Computed values

compound  space group  method  remark  result
tetragonal Hg₄Cs₃F₁₃  I4/mmm, no. 139  r2SCAN  the magnetic order is undecided  largest atomic moment 0.27 μB; magnetisation 0.07 T; size of the spin polarisation at Fermi level 35 %; lead of parallel spins over the best other order 0.0 meV per magnetic atom
orthorhombic Ga₂Eu  Imma, no. 74  r2SCAN  -  largest atomic moment 6.83 μB; magnetisation 1.26 T; size of the spin polarisation at Fermi level 71 %; lead of parallel spins over the best other order 16 meV per magnetic atom
tetragonal Co₄PrB₃  P4/nbm, no. 125  PBE  4f moments left out  largest atomic moment 0.57 μB; magnetisation 0.00 T; size of the spin polarisation at Fermi level 0.0 %; lead of parallel spins over the best other order -2 meV per magnetic atom
tetragonal CoLa₂GeSb  P4/nmm, no. 129  r2SCAN  the magnetic order is undecided  largest atomic moment 1.72 μB; magnetisation 0.15 T; size of the spin polarisation at Fermi level 12 %; lead of parallel spins over the best other order 0.0 meV per magnetic atom
monoclinic Y₃Gd₂P₄  C2/m, no. 12  r2SCAN  -  largest atomic moment 7.05 μB; magnetisation 0.00 T; size of the spin polarisation at Fermi level 0.0 %; lead of parallel spins over the best other order -23 meV per magnetic atom
monoclinic FePbO₄  P2/c, no. 13  r²SCAN+U  -  largest atomic moment 3.34 μB; magnetisation 0.00 T; lead of parallel spins over the best other order -24 meV per magnetic atom
monoclinic NbMnBa₂O₆  C2/c, no. 15  r²SCAN+U  -  largest atomic moment 3.39 μB; magnetisation 0.00 T; lead of parallel spins over the best other order -7 meV per magnetic atom
monoclinic Ni₃NaO₅  P2₁/m, no. 11  r²SCAN+U  -  largest atomic moment 1.10 μB; magnetisation 0.41 T; size of the spin polarisation at Fermi level 100 %
K4Fe(CN)5  Cm  r2SCAN  the magnetic order is undecided  largest atomic moment 2.56 μB; magnetisation 0.11 T; lead of parallel spins over the best other order 0.0 meV per magnetic atom
tetragonal ScCoN  P4/nmm, no. 129  r2SCAN  -  largest atomic moment 2.11 μB; magnetisation 0.00 T; size of the spin polarisation at Fermi level 0.0 %; lead of parallel spins over the best other order -6.4 meV per magnetic atom
trigonal Mo₂VKO₈  P3̄m1, no. 164  r²SCAN+rVV10  the magnetic order is undecided  largest atomic moment 1.37 μB; magnetisation 0.00 T
VMn3Rh4  Im-3m  r2SCAN  -  largest atomic moment 3.87 μB; magnetisation 1.49 T; size of the spin polarisation at Fermi level 69 %; lead of parallel spins over the best other order 23 meV per magnetic atom